Simulation summary

NiCr2Se4 [C2/m, #12], temperature: 600 K; DFT-r2SCAN; lattice thermal conductivity (a) 1.6 W/(m K); lattice thermal conductivity (b) 2.7 W/(m K); lattice thermal conductivity (c) 2.2 W/(m K)
AgInSeS [Cc, #9]; r²SCAN+rVV10 (remark: without LO-TO splitting); highest zone-center phonon frequency 319 cm-1
Eu2GeOsO8 [C2, #5], temperature: 300 K; DFT-r2SCAN; lattice thermal conductivity 3.8 W/(m K); isotopically pure lattice thermal conductivity 3.8 W/(m K); lattice thermal conductivity in 100 nm grains 2.7 W/(m K); lattice thermal diffusivity 1.5 mm²/s; isochoric heat capacity 2.52 MJ/(m³ K); heat capacity weighted anharmonic linewidth percent of frequency 1.9
AgScSe2 [P2_12_12_1, #19]; DFT-r2SCAN (remark: without LO-TO splitting); highest zone-center phonon frequency 264 cm-1
B6C [R-3m], at 300 K; DFT-r2SCAN; lattice thermal conductivity (a) 150 W/(m K); lattice thermal conductivity (b) 150 W/(m K); lattice thermal conductivity (c) 99 W/(m K)
cubic SrTiO3 [Pm-3m]; DFT-r2SCAN (remark: has imaginary modes); most imaginary phonon frequency -86 cm-1; highest phonon frequency 842 cm-1; highest longitudinal phonon frequency at gamma 773 cm-1
Ta2S [Pbcm]; DFT-r2SCAN; nearest neighbours (Ta–S) 2.43 Å; nearest neighbours (Ta–Ta) 2.81 Å
HgCdS2 [Pmn21]; r²SCAN + SOC (remark: The undoped crystal's own electrons and holes change the coefficient by 10 μV/K or more up to 10¹⁸ per cm³ at 600 K and up to 10¹⁹ at 900 K, and the second set's often at heavier doping and lower temperature too. Those values, of which some even have their sign reversed, hang on the gap, and on giving electrons and holes the same relaxation time. r2SCAN usually makes a gap too narrow. HSE06 gives these bands a gap of 1.25 eV); undoped Seebeck coefficient with scattering by density of states (600 K) -520 μV/K; undoped Seebeck coefficient with scattering by density of states (900 K) -333 μV/K
RbSr2Nb3O10 [P4/mmm, #123], mobile electrons; r²SCAN + SOC; Seebeck coefficient at 600 K (doping 1e+18 per cm³) -494 μV/K; Seebeck coefficient at 600 K (doping 1e+19 per cm³) -295 μV/K; Seebeck coefficient at 600 K (doping 1e+20 per cm³) -104 μV/K
MgPSeS2 [C2/m, #12]; r²SCAN and r²SCAN+rVV10; static dielectric constant 7.7
Nb3B2 [P4/mbm, #127], temperature: 300 K; DFT-r2SCAN; frequency below which heat is carried (50%) 168 cm-1; frequency below which heat is carried (90%) 210 cm-1
Pb2B2O5 [P1, #1], mobile electrons; HSE06 + SOC; Seebeck coefficient at 600 K (doping 1e+18 per cm³) -632 μV/K; Seebeck coefficient at 600 K (doping 1e+19 per cm³) -434 μV/K; Seebeck coefficient at 600 K (doping 1e+20 per cm³) -242 μV/K; Seebeck coefficient at 600 K (doping 1e+21 per cm³) -77 μV/K
löllingite (FeAs2); r²SCAN + SOC (remark: The undoped crystal's own electrons and holes change the coefficient by 10 μV/K or more up to 10¹⁹ per cm³ at 600 K and up to 10²⁰ at 900 K, and the second set's often at heavier doping and lower temperature too. Those values, of which some even have their sign reversed, hang on the gap, and on giving electrons and holes the same relaxation time. r2SCAN usually makes a gap too narrow. HSE06 gives these bands a gap of 1.29 eV); undoped Seebeck coefficient (a, 300 K) -114 μV/K; undoped Seebeck coefficient (a, 600 K) -91 μV/K; undoped Seebeck coefficient (a, 900 K) -95 μV/K; undoped Seebeck coefficient (b, 300 K) 89 μV/K; undoped Seebeck coefficient (b, 600 K) 71 μV/K; undoped Seebeck coefficient (b, 900 K) 43 μV/K
Sr4TiRuO8 [Cmmm, #65]; PBEsol+U; strongest infrared line 371 cm-1; strongest infrared line's intensity 3046 km/mol; total infrared intensity 17795 km/mol; highest polar longitudinal frequency 747 cm-1
Ca2ZrSnN4 [P2/m, #10]; DFT-r2SCAN; strongest infrared line 284 cm-1; strongest infrared line's intensity 4123 km/mol; total infrared intensity 13831 km/mol; highest polar longitudinal frequency 617 cm-1
CeHf7O16 [P1]; DFT-r2SCAN; rms displacement at 298 K (Ce, a) 0.062 Å; rms displacement at 298 K (Ce, b) 0.052 Å; rms displacement at 298 K (Ce, c) 0.061 Å; rms displacement at 298 K (Hf, a) 0.055 Å; rms displacement at 298 K (Hf, b) 0.056 Å; rms displacement at 298 K (Hf, c) 0.055 Å
CaO2 [Pna2_1, #33]; DFT-r2SCAN; mean on site force constant (Ca) 145 N/m; mean on site force constant (O) 189 N/m
CuIn2PS2 [I-4m2, #119], p-type carriers; r²SCAN + SOC (remark: The undoped crystal's own electrons and holes change the coefficient by 10 μV/K or more up to 10¹⁸ per cm³ at 300 K, up to 10¹⁹ at 600 K and up to 10²⁰ at 900 K, and the second set's often at heavier doping and lower temperature too. Those values, of which some even have their sign reversed, hang on the gap, and on giving electrons and holes the same relaxation time. r2SCAN usually makes a gap too narrow. HSE06 gives these bands a gap of 0.97 eV); Seebeck coefficient at 600 K (doping 1e+18 per cm³) -129 μV/K; Seebeck coefficient at 600 K (doping 1e+19 per cm³) 204 μV/K; Seebeck coefficient at 600 K (doping 1e+20 per cm³) 294 μV/K; Seebeck coefficient at 600 K (doping 1e+21 per cm³) 135 μV/K
Sr2NBr [R-3m]; DFT-r2SCAN; static dielectric constant 13.6
SmOBr [P4/nmm, #129], mobile electrons; r²SCAN + SOC; Seebeck coefficient at 300 K (doping 1e+18 per cm³) -477 μV/K; Seebeck coefficient at 300 K (doping 1e+19 per cm³) -286 μV/K; Seebeck coefficient at 300 K (doping 1e+20 per cm³) -154 μV/K; Seebeck coefficient at 300 K (doping 1e+21 per cm³) -91 μV/K
Li4As2O7 [P-1, #2], p-type carriers; HSE06 + SOC (remark: The holes are so heavy that they may hop rather than move in bands, which the calculation assumes); Seebeck coefficient at 900 K (doping 1e+18 per cm³) 815 μV/K; Seebeck coefficient at 900 K (doping 1e+19 per cm³) 616 μV/K; Seebeck coefficient at 900 K (doping 1e+20 per cm³) 418 μV/K; Seebeck coefficient at 900 K (doping 1e+21 per cm³) 219 μV/K
Ba2Ag2SeSF2 [P4mm, #99]; DFT-r2SCAN; static dielectric constant 14.9
CaPt3P [P4/nmm, #129]; DFT-r2SCAN; states at Fermi level with spin-orbit coupling 0.47 per eV per atom; cohesive energy with spin-orbit coupling 5.11 eV/atom
Y4Zr3O12 [P-1, #2], p-type carriers; r²SCAN + SOC; highest power factor over relaxation time (300 K) 13 ×10¹⁰ W/(m K² s); highest power factor over relaxation time (600 K) 17 ×10¹⁰ W/(m K² s); highest power factor over relaxation time (900 K) 17 ×10¹⁰ W/(m K² s)